Within HSE06+SOC, YAgSi (space group P-62m) is found to have a thermoelectric power of the undoped crystal at 300 K of -22 μV/K, a thermoelectric power of the undoped crystal at 600 K of -21 μV/K and a thermoelectric power of the undoped crystal at 900 K of -13 μV/K. Ca2HfZrN4 (space group P2/m) was studied in r2SCAN+SOC (remark: The undoped crystal's own electrons and holes change the coefficient by 10 μV/K or more up to 10¹⁸ per cm³ at 900 K, and the second set's often at heavier doping and lower temperature too. Those values hang on the gap, and on giving electrons and holes the same relaxation time. r2SCAN usually makes a gap too narrow. HSE06 gives these bands a gap of 1.37 eV), where its undoped Seebeck coefficient along the best-conducting direction at 600 K equals -180 μV/K, its undoped Seebeck coefficient along the best-conducting direction at 900 K equals -156 μV/K, its undoped Seebeck coefficient along the second-best conducting direction at 600 K equals -163 μV/K, its undoped Seebeck coefficient along the second-best conducting direction at 900 K equals -148 μV/K, its zero-doping Seebeck coefficient at 600 K in the third most conductive principal direction equals -450 μV/K and its zero-doping Seebeck coefficient at 900 K in the third most conductive principal direction equals -335 μV/K. BaGe2Rh2 (space group I4/mmm, #139) was studied in HSE06+SOC, where its thermoelectric power of the undoped crystal at 300 K equals 1 μV/K, its thermoelectric power of the undoped crystal at 600 K equals 2 μV/K and its thermoelectric power of the undoped crystal at 900 K equals 1 μV/K. wurtzite-stannite Cu2HgSe4Si was studied in HSE06+SOC, where its undoped thermopower at 600 K with ∇T along a equals -597 μV/K, its undoped thermopower at 900 K with ∇T along a equals -404 μV/K, its Seebeck coefficient Sb of the undoped material at 600 K equals -641 μV/K, its Seebeck coefficient Sb of the undoped material at 900 K equals -435 μV/K, its Sc (undoped, 600 K) equals -708 μV/K and its Sc (undoped, 900 K) equals -460 μV/K.